First-principles data

chalcopyrite MgSiP₂, -4.5% uniaxial strain along [110], other dimensions held; GGA-PBEsol; electron effective mass m* 0.34 mₑ